formula  symmetry  method  theoretical onset energy in excess of the band gap E$_g$ [eV]  direct absorption edge (α = 10 μm⁻¹) [eV]  α at 589 nm (direct transitions only) [per μm]  η$_{max}$ of an ideal 0.5 μm thick solar cell (direct transitions only) [%]
sodium protactinium vanadium telluride Na$_3$PaV$_2$Te$_6$  #12  r2SCAN+rVV10 shifted to the HSE06 gap  0.17  2.20  3.7  21.9
rubidium silver chloride Rb$_2$AgCl$_7$  #12  r2SCAN+rVV10 shifted to the HSE06 gap  0.14  1.97  12  25.3
CuRhSe2  P21/m  r2SCAN shifted to the HSE06 gap  0.57  1.56  38  15.7
nickel chromium sulfide NiCr$_2$S$_4$  #12  r2SCAN shifted to the HSE06 gap  0.07  1.71  25  28.4
PuIrH3  P-1  r2SCAN shifted to the HSE06 gap  0.25  1.03  42  14.9
sodium thallium vanadium bromide Na$_2$TlVBr$_6$  #1  r2SCAN+U+rVV10 shifted to the HSE06 gap  0.09  3.60  0.00  15.5
rubidium sodium titanium chloride Rb$_3$NaTi$_2$Cl$_9$  #8  r2SCAN+U+rVV10 shifted to the HSE06 gap  0.03  0.92  0.092  14.3
Rb2ThRe2N6  C2/m  r2SCAN shifted to the HSE06 gap  0.75  3.26  0.00  4.9